r²SCAN gives BaCaPd2O5 [P-1] a net moment of 0.00 μB/atom.

r²SCAN+rVV10 predicts that a (1 1 0) slab of Au₂AgPb [Fm3̄m] has a surface energy of 0.84 J/m2.